Relaxed structures from a DFT study of an ordered monolayer of the phosphonic acid C18H39O3P (R-PO(OH)2 → RPO3H* + H*, R = octadecyl, H* on a surface anion) on bare tetragonal SrTiO3(001), TiO2-ended

They can include metastable forms, forms that only their symmetry keeps from distorting, and reference structures, such as a clean host or a free molecule. Many lattices were held, and may come from another functional. Learned potentials proposed many of the starting structures, and made any amorphous part.

A slab (54 C, 117 H, 41 O, 3 P, 8 Sr and 12 Ti atoms), relaxed in rev-vdW-DF2 with the first 20 atoms held:
235
Lattice="5.5023 0 0 0 11.0046 0 0 0 54" pbc="T T F"
O 1.368 1.44 1.019
O 4.113 1.425 1.011
O 1.376 4.192 1.007
O 4.133 4.176 1
O 1.368 6.943 1.019
O 4.113 6.927 1.011
O 1.376 9.694 1.007
O 4.133 9.678 1
Ti 2.747 2.672 1.094
Ti 5.495 5.42 1.092
Ti 2.747 8.175 1.094
Ti 5.495 10.922 1.092
Sr 5.501 2.709 2.84
Sr 2.739 5.46 2.839
Sr 5.501 8.211 2.84
Sr 2.739 10.963 2.839
O 5.492 0.015 2.94
O 2.755 2.787 2.94
O 5.492 5.518 2.94
O 2.755 8.289 2.94
O 4.193 9.59 4.827
O 4.04 1.323 4.869
Ti 2.758 2.715 4.921
O 4.197 4.048 4.856
O 1.462 4.204 4.936
O 4.07 6.822 4.889
O 1.422 9.728 4.943
Ti 5.48 10.957 4.911
O 1.296 1.468 4.994
Ti 5.499 5.442 4.953
O 1.32 6.95 4.972
Ti 2.766 8.208 4.953
Sr 0.004 8.206 6.789
O 2.891 8.401 6.84
Sr 2.748 10.968 6.82
O 5.301 0.029 6.91
Sr 5.477 2.735 6.865
O 2.879 2.797 6.947
Sr 2.803 5.442 6.852
O 5.375 5.406 6.868
O 1.469 6.81 8.397
O 1.188 9.517 8.599
O 1.533 1.248 8.694
O 4.229 7.078 8.707
O 1.224 4.046 8.752
Ti 2.749 8.102 8.841
Ti 0.147 10.921 8.798
Ti 2.589 2.761 8.869
Ti 0.094 5.586 8.879
O 4.377 1.718 9.012
O 3.806 9.937 9.029
O 3.938 4.43 9.067
H 4.801 2.155 9.799
H 3.378 10.377 9.804
H 3.584 4.816 9.976
O 0.43 6.091 10.71
O 2.178 7.992 10.716
O 0.169 10.761 10.846
O 2.557 2.685 10.913
H 5.469 9.278 11.182
H 2.879 1.22 11.363
O 3.158 5.119 11.382
P 0.975 7.339 11.435
O 5.271 8.345 11.536
O 3.335 0.342 11.642
O 5.19 2.087 11.646
P 4.893 0.63 11.866
P 2.533 3.872 11.946
H 0.442 3.266 12.044
O 1.025 4.051 12.357
H 2.362 6.422 13.122
C 1.457 7.048 13.152
H 4.332 3.213 13.442
C 5.286 0.055 13.539
H 1.779 8.05 13.501
H 0.804 10.634 13.49
C 3.275 3.48 13.552
H 5.494 5.54 13.613
H 4.24 9.153 13.57
H 2.51 1.469 13.835
H 3.246 4.454 14.078
C 0.378 6.46 14.073
H 5.356 0.967 14.158
H 5.03 7.16 14.151
C 4.308 10.066 14.185
H 3.296 10.508 14.2
C 2.483 2.448 14.348
H 1.422 2.756 14.363
H 1.918 5.661 15.379
C 0.923 6.139 15.475
H 0.244 9.268 15.596
C 4.737 9.727 15.615
H 4 1.918 15.816
C 2.956 2.289 15.787
H 5.442 4.236 15.752
H 3.703 7.83 15.817
H 1.095 7.076 16.04
H 2.023 0.359 16.057
H 4.846 10.665 16.195
H 2.972 3.28 16.28
C 0.015 5.204 16.284
H 4.487 5.615 16.307
H 2.754 9.228 16.329
C 3.774 8.796 16.352
H 1.007 1.731 16.512
C 2.046 1.345 16.561
H 1.537 4.595 17.704
C 0.49 4.961 17.721
H 5.222 8.16 17.83
C 4.185 8.551 17.805
C 2.437 1.159 18.019
H 5.145 2.984 17.985
H 3.264 6.606 18.047
H 3.482 0.794 18.081
H 1.538 10.21 18.235
H 0.518 5.925 18.266
H 4.218 9.52 18.342
H 2.427 2.139 18.534
C 5.123 3.966 18.497
H 4.066 4.3 18.459
H 2.223 7.957 18.505
C 3.267 7.588 18.558
C 1.516 0.187 18.747
H 0.469 0.545 18.665
H 1.089 3.456 20.011
C 0.03 3.782 19.962
C 3.661 7.399 20.024
H 4.716 7.064 20.079
C 1.873 0.004 20.216
H 4.715 1.791 20.219
H 2.826 5.417 20.266
H 2.927 10.678 20.299
H 1.032 9.028 20.422
H 5.496 4.761 20.479
H 3.63 8.378 20.541
H 3.598 3.091 20.645
H 1.823 0.983 20.732
C 4.659 2.777 20.72
H 1.718 6.723 20.699
C 2.777 6.401 20.771
H 5.417 10.333 20.835
C 0.971 10.009 20.931
C 5.028 2.616 22.197
C 3.153 6.236 22.244
H 0.587 2.306 22.279
H 4.215 5.926 22.319
H 4.222 0.618 22.439
C 1.32 9.842 22.405
H 2.349 4.241 22.484
H 2.381 9.535 22.498
H 0.512 7.847 22.62
H 4.962 3.599 22.702
H 3.087 1.908 22.845
H 3.092 7.219 22.752
C 4.149 1.605 22.938
H 1.215 5.53 22.9
H 1.247 10.824 22.913
C 2.278 5.226 22.986
H 4.877 9.136 23.028
C 0.436 8.83 23.125
C 4.498 1.449 24.42
H 0.059 1.151 24.517
C 2.639 5.071 24.463
H 3.703 4.77 24.551
C 0.786 8.675 24.601
H 3.704 10.451 24.647
H 1.842 3.072 24.697
H 1.85 8.378 24.695
H 5.495 6.675 24.825
H 4.416 2.432 24.923
H 2.564 6.055 24.966
H 2.558 0.726 25.055
H 0.701 4.356 25.109
H 0.705 9.659 25.104
C 3.621 0.429 25.151
C 1.765 4.056 25.199
H 4.35 7.956 25.233
C 5.413 7.658 25.328
C 3.969 0.27 26.632
C 2.122 3.901 26.677
H 5.033 10.979 26.729
H 3.186 3.602 26.768
C 0.266 7.507 26.804
H 1.326 1.9 26.908
H 1.331 7.21 26.895
H 3.176 9.271 26.857
H 4.974 5.509 27.037
H 3.885 1.252 27.137
H 2.043 4.884 27.181
H 0.185 3.182 27.323
H 0.187 8.493 27.304
H 2.03 10.55 27.269
C 1.248 2.883 27.412
H 3.832 6.792 27.449
C 3.094 10.254 27.362
C 4.896 6.493 27.539
C 3.448 10.097 28.841
C 1.608 2.728 28.889
H 4.511 9.793 28.932
H 2.671 2.425 28.976
C 5.259 6.345 29.014
H 0.798 0.733 29.118
H 0.82 6.041 29.099
H 2.639 8.101 29.076
H 3.375 0.076 29.342
H 4.451 4.352 29.261
H 1.535 3.712 29.391
H 5.19 7.332 29.51
H 1.509 9.391 29.497
C 0.734 1.715 29.627
H 5.174 2.022 29.551
C 2.571 9.085 29.58
H 3.323 5.645 29.675
C 4.384 5.339 29.76
C 1.108 1.545 31.1
H 3.998 8.613 31.133
C 2.938 8.923 31.056
H 2.168 1.235 31.169
C 4.753 5.186 31.235
H 0.31 4.874 31.312
H 2.112 6.92 31.314
H 0.274 10.548 31.338
H 3.913 3.19 31.492
H 1.047 2.524 31.609
H 2.875 9.906 31.558
H 4.692 6.172 31.732
C 0.228 0.529 31.827
H 4.674 0.847 31.824
C 2.055 7.914 31.788
H 0.997 8.225 31.77
C 3.866 4.182 31.969
H 2.811 4.503 31.955
H 2.353 7.801 32.842
H 0.535 0.399 32.877
H 4.166 4.064 33.022

A slab (54 C, 117 H, 41 O, 3 P, 8 Sr and 12 Ti atoms), relaxed in rev-vdW-DF2 with the first 20 atoms held:
235
Lattice="5.5023 0 0 0 11.0046 0 0 0 54" pbc="T T F"
O 1.368 1.44 1.019
O 4.113 1.425 1.011
O 1.376 4.192 1.007
O 4.133 4.176 1
O 1.368 6.943 1.019
O 4.113 6.927 1.011
O 1.376 9.694 1.007
O 4.133 9.678 1
Ti 2.747 2.672 1.094
Ti 5.495 5.42 1.092
Ti 2.747 8.175 1.094
Ti 5.495 10.922 1.092
Sr 5.501 2.709 2.84
Sr 2.739 5.46 2.839
Sr 5.501 8.211 2.84
Sr 2.739 10.963 2.839
O 5.492 0.015 2.94
O 2.755 2.787 2.94
O 5.492 5.518 2.94
O 2.755 8.289 2.94
O 4.05 1.331 4.839
Ti 2.764 2.703 4.934
O 4.196 4.065 4.867
Ti 5.492 5.449 4.94
O 4.061 6.817 4.855
O 1.299 6.949 4.94
Ti 2.749 8.19 4.941
O 4.178 9.595 4.856
Ti 5.469 10.956 4.917
O 1.31 1.469 4.954
O 1.447 4.207 4.989
O 1.411 9.71 4.973
Sr 5.455 8.193 6.819
O 2.896 8.272 6.83
Sr 2.706 10.973 6.809
O 5.34 0.126 6.876
Sr 5.498 2.723 6.857
O 2.922 2.756 6.936
Sr 2.803 5.433 6.86
O 5.345 5.496 6.905
O 1.507 6.835 8.416
O 1.225 9.553 8.548
O 1.547 1.267 8.708
O 1.281 4.043 8.702
Ti 2.601 8.296 8.807
O 3.936 9.836 8.764
Ti 5.425 10.858 8.79
Ti 2.611 2.663 8.884
Ti 0.178 5.504 8.859
O 4.423 1.689 9.036
O 4.308 7.192 8.963
O 4.001 4.466 9.053
H 4.858 2.099 9.839
H 4.577 7.531 9.86
H 3.633 4.835 9.951
O 0.549 6.024 10.718
O 2.202 8.039 10.721
O 0.087 10.668 10.839
O 2.641 2.703 10.904
H 5.427 9.225 11.177
H 2.911 1.196 11.433
O 3.208 5.14 11.405
P 1.041 7.299 11.421
O 5.252 8.232 11.403
O 5.302 2.023 11.599
O 3.355 0.388 11.857
P 4.929 0.592 11.897
H 0.529 3.213 12.045
P 2.606 3.875 11.952
O 1.094 4.006 12.373
H 2.436 6.51 13.143
C 1.497 7.087 13.154
H 4.412 3.157 13.412
C 5.413 0.025 13.547
C 3.369 3.47 13.547
H 1.759 8.11 13.488
H 0.929 10.607 13.46
H 0.085 5.521 13.598
H 4.359 9.125 13.613
H 2.529 1.5 13.864
H 3.399 4.45 14.061
C 0.441 6.447 14.07
H 0.001 0.938 14.163
H 5.071 7.117 14.161
C 4.445 10.043 14.22
H 3.436 10.491 14.243
C 2.556 2.479 14.373
H 1.511 2.834 14.418
H 1.988 5.632 15.355
C 1.002 6.125 15.465
H 0.377 9.231 15.633
C 4.879 9.708 15.648
H 4.09 1.893 15.804
C 3.058 2.296 15.799
H 5.49 4.241 15.757
H 3.799 7.837 15.851
H 1.196 7.061 16.024
H 2.084 0.387 16.06
H 5.002 10.648 16.22
H 3.11 3.279 16.305
C 0.088 5.208 16.288
H 4.57 5.639 16.323
C 3.894 8.8 16.386
H 2.885 9.26 16.361
H 1.103 1.777 16.535
C 2.132 1.367 16.574
H 1.609 4.559 17.693
C 0.574 4.954 17.72
C 4.293 8.544 17.84
H 5.319 8.126 17.87
C 2.524 1.154 18.028
H 5.176 3.001 17.988
H 3.559 0.762 18.083
H 3.317 6.624 18.063
H 1.577 10.227 18.222
H 0.632 5.917 18.264
H 4.346 9.509 18.38
C 5.185 3.982 18.503
H 4.138 4.346 18.473
H 2.313 8 18.531
H 2.539 2.128 18.554
C 3.346 7.601 18.583
C 1.579 0.198 18.745
H 0.542 0.583 18.667
H 1.146 3.427 20.006
C 0.096 3.78 19.965
C 3.732 7.388 20.047
H 4.779 7.026 20.1
H 4.737 1.807 20.209
C 1.931 10.993 20.212
H 2.847 5.425 20.268
H 2.977 10.636 20.291
H 1.043 9.031 20.394
H 0.085 4.756 20.488
H 3.65 3.128 20.648
H 3.725 8.362 20.574
H 1.905 0.962 20.739
C 4.703 2.79 20.718
H 1.772 6.755 20.714
C 2.822 6.405 20.783
H 5.46 10.358 20.824
C 1.006 10.007 20.915
C 5.071 2.606 22.193
H 0.624 2.278 22.271
H 4.252 5.889 22.325
C 3.195 6.216 22.254
H 4.232 0.62 22.41
C 1.351 9.815 22.387
H 2.362 4.231 22.47
H 2.406 9.487 22.476
H 0.511 7.832 22.579
H 5.021 3.584 22.709
H 3.118 1.923 22.833
H 3.148 7.193 22.774
C 4.174 1.6 22.921
H 1.247 5.531 22.9
H 1.296 10.791 22.908
C 2.305 5.21 22.983
H 4.895 9.134 23
C 0.449 8.81 23.095
C 4.521 1.419 24.401
H 0.076 1.1 24.494
H 3.724 4.718 24.542
C 2.664 5.032 24.458
C 0.797 8.632 24.569
H 3.692 10.431 24.604
H 1.848 3.039 24.669
H 1.857 8.319 24.659
H 5.483 6.639 24.772
H 4.456 2.396 24.917
H 2.568 0.722 25.027
H 2.6 6.01 24.973
C 3.627 0.405 25.119
H 0.719 4.329 25.092
H 0.729 9.611 25.083
C 1.779 4.018 25.181
H 4.351 7.929 25.191
C 5.411 7.618 25.284
C 3.971 0.222 26.598
H 3.191 3.533 26.749
C 2.131 3.845 26.658
H 5.029 10.909 26.691
H 1.323 7.144 26.849
C 0.261 7.45 26.759
H 3.144 9.234 26.804
H 1.311 1.852 26.87
H 4.957 5.454 26.979
H 3.905 1.2 27.114
H 2.062 4.824 27.17
H 2.018 10.529 27.224
H 0.184 3.145 27.292
H 0.189 8.432 27.268
C 3.077 10.214 27.316
C 1.243 2.832 27.381
H 3.82 6.742 27.391
C 4.882 6.437 27.484
C 3.426 10.039 28.795
H 2.656 2.345 28.945
C 1.597 2.661 28.858
H 4.484 9.723 28.885
H 0.795 5.97 29.049
C 5.237 6.281 28.961
H 2.599 8.049 29.016
H 0.765 0.673 29.076
H 4.416 4.292 29.198
H 3.363 0.015 29.305
H 1.535 3.642 29.367
H 1.478 9.345 29.439
H 5.152 1.973 29.504
H 5.171 7.267 29.459
C 2.537 9.031 29.524
C 0.708 1.654 29.587
H 3.293 5.59 29.611
C 4.353 5.278 29.699
C 2.898 8.861 31.001
H 2.126 1.158 31.138
C 1.069 1.478 31.062
H 3.955 8.546 31.079
C 4.715 5.119 31.176
H 0.27 4.8 31.255
H 2.062 6.86 31.251
H 0.22 10.487 31.293
H 3.859 3.129 31.423
H 2.837 9.842 31.506
H 1.014 2.457 31.572
H 4.659 6.104 31.674
C 2.008 7.853 31.726
H 0.952 8.168 31.706
C 0.175 0.47 31.781
H 4.624 0.795 31.768
C 3.82 4.119 31.904
H 2.767 4.449 31.891
H 0.471 0.338 32.833
H 2.302 7.737 32.782
H 4.118 3.994 32.957

A slab (54 C, 117 H, 41 O, 3 P, 8 Sr and 12 Ti atoms), relaxed in rev-vdW-DF2 with the first 20 atoms held:
235
Lattice="5.5023 0 0 0 11.0046 0 0 0 54" pbc="T T F"
O 1.368 1.44 1.019
O 4.113 1.425 1.011
O 1.376 4.192 1.007
O 4.133 4.176 1
O 1.368 6.943 1.019
O 4.113 6.927 1.011
O 1.376 9.694 1.007
O 4.133 9.678 1
Ti 2.747 2.672 1.094
Ti 5.495 5.42 1.092
Ti 2.747 8.175 1.094
Ti 5.495 10.922 1.092
Sr 5.501 2.709 2.84
Sr 2.739 5.46 2.839
Sr 5.501 8.211 2.84
Sr 2.739 10.963 2.839
O 5.492 0.015 2.94
O 2.755 2.787 2.94
O 5.492 5.518 2.94
O 2.755 8.289 2.94
O 4.134 4.12 4.843
O 4.13 9.637 4.835
O 4.111 1.386 4.879
Ti 2.751 2.747 4.929
Ti 5.477 5.476 4.947
O 4.125 6.868 4.873
Ti 2.745 8.232 4.946
O 1.382 9.647 4.947
Ti 5.464 10.981 4.921
O 1.367 1.41 4.982
O 1.388 4.148 4.959
O 1.357 6.884 4.984
Sr 2.712 0.004 6.824
O 2.906 8.269 6.844
Sr 5.463 8.29 6.824
Sr 5.476 2.746 6.856
O 2.897 2.825 6.926
O 5.331 5.387 6.925
Sr 2.788 5.517 6.851
O 5.377 10.991 6.85
O 1.348 6.948 8.395
O 1.304 1.404 8.636
O 1.392 9.678 8.601
O 4.075 1.305 8.822
Ti 2.619 2.6 8.84
O 1.548 4.202 8.759
Ti 0.28 5.576 8.846
Ti 2.644 8.416 8.825
O 4.154 9.535 8.797
Ti 5.365 10.978 8.81
O 4.009 6.659 8.947
O 4.393 3.944 9.359
H 4.923 3.254 9.828
H 3.784 6.577 9.902
H 3.749 4.583 10.475
O 2.248 7.976 10.728
O 0.493 6.077 10.766
O 0.123 10.773 10.826
O 2.504 2.53 10.936
H 5.492 9.278 11.178
O 3.219 4.918 11.349
H 2.843 1.029 11.407
P 1.042 7.335 11.451
O 5.345 8.347 11.57
O 5.138 2.079 11.698
O 3.338 0.274 11.862
P 4.89 0.605 11.908
P 2.493 3.681 11.961
H 0.398 3.159 12.07
O 1.017 3.98 12.344
H 2.444 6.386 13.121
C 1.55 7.029 13.163
H 0.899 10.56 13.435
C 5.4 0.01 13.548
H 4.306 3.148 13.479
H 1.899 8.017 13.524
C 3.248 3.415 13.578
H 0.083 5.523 13.641
H 4.317 9.134 13.645
H 2.472 1.431 13.94
H 3.209 4.421 14.038
C 0.475 6.445 14.094
H 0.028 0.915 14.168
H 5.131 7.149 14.17
C 4.427 10.051 14.247
H 3.426 10.514 14.29
C 2.468 2.421 14.428
H 1.412 2.745 14.473
H 2.009 5.645 15.413
C 1.016 6.132 15.5
H 0.382 9.239 15.638
C 4.883 9.715 15.669
H 4.036 1.912 15.844
H 0.015 4.24 15.801
C 2.993 2.287 15.851
H 3.824 7.835 15.893
H 1.196 7.073 16.055
H 2.072 0.361 16.156
H 5.013 10.654 16.243
H 3.027 3.282 16.334
C 0.097 5.216 16.32
H 4.574 5.636 16.333
C 3.91 8.804 16.421
H 2.896 9.251 16.393
H 1.065 1.732 16.63
C 2.105 1.348 16.656
H 1.609 4.612 17.755
C 0.566 4.987 17.763
H 5.347 8.166 17.91
C 4.313 8.564 17.877
H 5.198 3.022 18.046
H 3.571 0.794 18.148
C 2.527 1.164 18.106
H 3.382 6.625 18.125
H 0.599 5.957 18.294
H 1.63 10.218 18.337
H 4.349 9.536 18.409
C 5.188 4.008 18.55
H 4.135 4.354 18.511
H 2.529 2.144 18.62
C 3.383 7.611 18.628
H 2.341 7.984 18.561
C 1.611 0.197 18.845
H 0.564 0.555 18.766
C 0.096 3.829 20.017
H 1.155 3.505 20.066
C 3.758 7.432 20.101
H 4.814 7.101 20.172
C 1.969 0.018 20.314
H 4.787 1.837 20.279
H 2.925 5.449 20.343
H 3.024 10.691 20.399
H 0.058 4.81 20.529
H 1.135 9.04 20.523
H 3.717 8.414 20.612
H 3.664 3.134 20.698
H 1.919 0.997 20.828
C 4.725 2.824 20.777
C 2.865 6.436 20.842
H 1.807 6.754 20.752
H 0.008 10.343 20.916
C 1.064 10.024 21.026
H 0.652 2.368 22.343
C 5.091 2.667 22.256
C 3.221 6.279 22.322
H 4.285 5.983 22.413
H 4.305 0.661 22.496
C 1.394 9.866 22.505
H 2.44 4.274 22.554
H 2.456 9.568 22.615
H 0.602 7.865 22.713
H 5.013 3.65 22.761
H 3.139 7.262 22.826
H 3.153 1.939 22.894
C 4.217 1.647 22.994
H 1.282 5.547 22.951
H 1.305 10.848 23.009
C 2.348 5.258 23.052
H 4.947 9.143 23.098
C 0.507 8.848 23.214
C 4.558 1.495 24.479
C 2.692 5.111 24.535
H 0.119 1.202 24.584
H 3.758 4.827 24.637
C 0.835 8.699 24.696
H 3.771 10.493 24.707
H 1.925 3.1 24.766
H 1.901 8.415 24.808
H 0.063 6.69 24.913
H 4.467 2.479 24.979
H 2.595 6.095 25.035
H 2.615 0.764 25.1
C 3.679 0.473 25.206
H 0.757 4.366 25.158
H 0.734 9.682 25.195
C 1.824 4.085 25.263
H 4.397 7.958 25.299
C 5.463 7.674 25.411
C 4.014 0.321 26.691
C 2.165 3.941 26.746
H 5.078 0.028 26.799
H 3.23 3.652 26.85
C 0.297 7.533 26.893
H 3.225 9.321 26.918
H 1.38 1.937 26.979
H 1.364 7.253 26.999
H 5.026 5.525 27.127
H 3.923 1.305 27.191
H 2.073 4.927 27.242
H 2.071 10.598 27.317
H 0.227 3.214 27.38
H 0.196 8.52 27.387
C 3.136 10.305 27.418
C 1.292 2.922 27.478
H 3.866 6.797 27.525
C 4.933 6.511 27.623
C 3.48 10.154 28.901
C 1.641 2.774 28.959
H 4.544 9.859 29
H 2.705 2.476 29.054
C 5.288 6.374 29.102
H 2.687 8.151 29.138
H 0.84 0.776 29.188
H 0.851 6.081 29.194
H 3.396 0.134 29.399
H 4.496 4.376 29.358
H 1.56 3.759 29.457
H 1.542 9.432 29.546
H 5.205 2.061 29.605
H 5.207 7.364 29.59
C 2.606 9.137 29.637
C 0.766 1.759 29.693
C 4.419 5.366 29.85
H 3.355 5.663 29.76
C 2.964 8.985 31.117
H 2.186 1.291 31.25
C 1.127 1.599 31.17
H 4.025 8.683 31.202
C 4.785 5.225 31.328
H 0.343 4.918 31.409
H 2.147 6.978 31.379
H 0.3 10.6 31.417
H 3.949 3.229 31.595
H 2.891 9.97 31.614
H 1.059 2.581 31.672
H 4.719 6.215 31.817
C 2.084 7.973 31.848
H 1.024 8.279 31.827
C 0.242 0.586 31.896
H 4.687 0.898 31.878
C 3.9 4.224 32.067
H 2.844 4.543 32.052
H 2.379 7.866 32.904
H 0.538 0.469 32.95
H 4.201 4.112 33.121

A slab (18 C, 39 H, 19 O, 1 P, 4 Sr and 6 Ti atoms), relaxed in rev-vdW-DF2 with the first 10 atoms held:
87
Lattice="5.5023 0 0 0 5.5023 0 0 0 54" pbc="T T F"
O 1.368 1.44 1.019
O 4.113 1.425 1.011
O 1.376 4.192 1.007
O 4.133 4.176 1
Ti 2.747 2.672 1.094
Ti 5.495 5.42 1.092
Sr 5.501 2.709 2.84
Sr 2.739 5.46 2.839
O 5.492 0.015 2.94
O 2.755 2.787 2.94
O 4.06 1.329 4.781
Ti 0.01 0.009 4.94
O 1.312 1.429 4.9
Ti 2.798 2.723 4.933
O 4.147 4.093 4.914
O 1.395 4.173 5.044
Sr 2.787 0.027 6.811
Sr 0.02 2.765 6.82
O 5.309 0.17 6.881
O 2.909 2.561 6.884
O 1.4 4.157 8.388
O 1.306 1.387 8.719
O 4.138 4.061 8.722
Ti 2.749 2.92 8.824
Ti 0.17 5.501 8.828
O 4.042 1.295 9.4
H 3.432 0.688 9.876
O 2.209 3.144 10.729
O 0.402 4.982 10.75
H 4.94 2.204 10.802
P 0.965 3.72 11.427
O 5.345 2.616 11.619
H 3.302 5.033 12.359
H 2.054 0.703 12.827
C 1.465 4.132 13.097
C 2.523 5.247 13.116
H 1.878 3.205 13.531
H 0.574 4.405 13.688
H 4.925 0.932 13.767
H 3.692 1.964 14.478
C 3.184 5.358 14.49
C 4.203 0.989 14.604
H 3.688 4.396 14.715
H 1.184 2.046 15.263
H 2.408 5.478 15.271
C 4.945 0.964 15.94
H 5.455 3.067 16.016
H 5.461 5.491 16.048
C 0.464 2.087 16.103
H 2.948 3.149 16.728
H 4.214 1.007 16.771
C 1.231 2.028 17.422
H 1.756 1.054 17.495
H 1.719 4.133 17.532
C 2.246 3.159 17.585
H 4.736 4.232 18.195
H 0.516 2.048 18.268
H 3.574 2.112 18.933
C 3.038 3.082 18.889
H 3.506 5.19 19.028
C 4.043 4.22 19.059
H 2.338 3.077 19.746
H 1.039 5.291 19.668
H 5.388 3.161 20.381
C 4.848 4.129 20.354
H 5.312 0.734 20.515
C 0.349 5.268 20.533
H 2.842 0.844 21.157
H 4.155 4.11 21.218
H 1.701 4.199 21.838
C 1.156 5.164 21.827
C 2.152 0.804 22.023
H 1.607 1.768 22.019
H 4.644 1.883 22.651
H 0.463 5.129 22.689
C 2.965 0.687 23.313
H 3.516 5.228 23.31
C 3.954 1.835 23.516
H 3.403 2.796 23.518
H 2.276 0.638 24.178
H 0.944 2.952 24.158
H 5.321 0.763 24.8
C 4.766 1.719 24.806
C 0.24 2.879 25.003
H 5.204 3.839 25.069
H 4.073 1.664 25.667
H 0.832 2.763 25.925

A slab (18 C, 39 H, 19 O, 1 P, 4 Sr and 6 Ti atoms), relaxed in rev-vdW-DF2 with the first 10 atoms held:
87
Lattice="5.5023 0 0 0 5.5023 0 0 0 54" pbc="T T F"
O 1.368 1.44 1.019
O 4.113 1.425 1.011
O 1.376 4.192 1.007
O 4.133 4.176 1
Ti 2.747 2.672 1.094
Ti 5.495 5.42 1.092
Sr 5.501 2.709 2.84
Sr 2.739 5.46 2.839
O 5.492 0.015 2.94
O 2.755 2.787 2.94
O 1.446 1.325 4.789
Ti 5.445 0.004 4.946
O 4.194 1.448 4.853
Ti 2.691 2.703 4.928
O 1.345 4.082 4.981
O 4.089 4.186 5.011
Sr 5.428 2.749 6.808
Sr 2.654 5.483 6.821
O 0.097 0.222 6.866
O 2.729 2.524 6.912
O 4.069 4.287 8.415
O 1.283 3.999 8.654
Ti 5.462 5.324 8.83
Ti 2.643 2.725 8.86
O 4.487 1.648 8.965
O 1.683 1.214 9.144
H 4.949 2.106 9.7
H 2.289 0.564 10.602
O 3.144 3.291 10.724
O 5.041 5.067 10.748
P 3.731 4.552 11.391
O 2.652 0.195 11.48
H 0.465 3.175 12.337
H 4.72 2.058 12.918
C 5.213 3.024 13.133
C 4.169 4.154 13.081
H 4.588 5.082 13.51
H 2.134 1.862 13.745
H 3.26 3.903 13.653
C 0.428 2.981 14.483
H 0.922 0.872 14.551
C 1.445 1.847 14.611
H 0.946 3.95 14.632
H 3.959 0.814 15.242
H 5.188 2.909 15.302
C 2.234 1.926 15.919
H 2.757 2.903 15.968
C 3.257 0.805 16.097
H 2.74 5.328 16.056
H 0.25 5.258 16.717
H 1.531 1.922 16.774
C 4.05 0.907 17.4
H 4.579 1.881 17.429
H 4.533 4.307 17.572
C 5.064 5.28 17.584
H 2.054 4.206 18.196
H 3.351 0.919 18.258
H 0.919 0.86 18.876
C 0.375 5.396 18.873
H 0.829 3.29 19.081
C 1.374 4.255 19.069
H 3.874 3.182 19.686
H 5.19 5.436 19.74
C 2.2 4.386 20.349
H 2.749 5.349 20.332
H 2.646 2.282 20.585
C 3.195 3.245 20.559
H 0.182 2.162 21.193
H 1.519 4.444 21.221
C 4.021 3.391 21.838
H 4.577 4.349 21.805
H 4.448 1.287 22.104
C 5.006 2.244 22.065
H 1.985 1.148 22.694
H 3.339 3.467 22.707
C 0.337 2.395 23.339
H 0.902 3.347 23.295
H 0.745 0.289 23.617
C 1.311 1.24 23.568
H 3.791 0.094 24.204
H 5.164 2.485 24.213
C 2.151 1.389 24.838
H 2.725 2.333 24.782
C 3.108 0.218 25.061
H 2.552 4.775 25.18
H 1.477 1.493 25.709
H 3.724 0.36 25.963

A slab (18 C, 39 H, 19 O, 1 P, 4 Sr and 6 Ti atoms), relaxed in rev-vdW-DF2 with the first 10 atoms held:
87
Lattice="5.5023 0 0 0 5.5023 0 0 0 54" pbc="T T F"
O 1.368 1.44 1.019
O 4.113 1.425 1.011
O 1.376 4.192 1.007
O 4.133 4.176 1
Ti 2.747 2.672 1.094
Ti 5.495 5.42 1.092
Sr 5.501 2.709 2.84
Sr 2.739 5.46 2.839
O 5.492 0.015 2.94
O 2.755 2.787 2.94
O 4.19 4.08 4.81
O 1.435 4.19 4.856
Ti 5.441 5.455 4.926
O 4.1 1.335 4.984
O 1.343 1.427 4.996
Ti 2.696 2.756 4.953
Sr 5.404 2.732 6.821
Sr 2.676 5.496 6.81
O 2.841 2.964 6.874
O 5.491 5.283 6.911
O 1.317 1.541 8.424
O 4.028 1.242 8.655
Ti 2.71 2.568 8.851
Ti 5.393 5.477 8.854
O 1.737 4.389 8.978
O 4.432 3.956 9.124
H 2.199 4.862 9.703
H 5.038 3.32 10.519
O 0.387 0.548 10.681
O 2.298 2.281 10.801
P 0.948 1.803 11.386
O 5.39 2.965 11.412
H 5.054 5.393 12.814
H 2.015 0.65 13.136
C 1.137 1.322 13.11
C 5.382 0.585 13.605
H 4.562 1.314 13.745
H 1.382 2.211 13.717
H 4.203 3.739 14.282
H 0.993 4.645 14.766
C 0.089 5.275 14.883
C 4.39 4.373 15.173
H 3.483 4.997 15.298
H 0.286 0.438 15.746
H 3.243 1.896 15.757
H 5.49 2.882 16.289
C 4.565 3.483 16.402
C 3.383 2.545 16.644
H 2.454 3.142 16.733
H 2.265 0.055 17.242
H 4.722 4.115 17.298
H 4.485 1.091 17.809
C 3.546 1.674 17.89
C 2.378 0.716 18.123
H 1.436 1.296 18.189
H 1.283 3.724 18.719
H 3.67 2.325 18.778
H 3.482 4.792 19.321
C 2.533 5.363 19.38
C 1.375 4.39 19.599
H 0.425 4.96 19.648
H 0.282 1.896 20.201
H 2.632 0.52 20.264
H 2.474 2.979 20.817
C 1.521 3.544 20.863
C 0.366 2.567 21.078
H 4.915 3.132 21.119
H 4.77 0.077 21.697
H 1.608 4.21 21.743
H 1.46 1.161 22.307
C 0.508 1.728 22.348
C 4.853 0.753 22.57
H 3.902 1.32 22.605
H 0.594 2.4 23.223
H 3.743 3.778 23.2
H 0.441 4.852 23.804
C 4.994 5.423 23.844
C 3.833 4.455 24.072
H 2.884 5.025 24.113
H 5.085 0.597 24.717
H 2.698 1.968 24.714
H 4.92 3.051 25.303
C 3.974 3.622 25.346
C 2.805 2.661 25.565
H 1.855 3.212 25.664
H 4.067 4.3 26.215
H 2.939 2.056 26.476
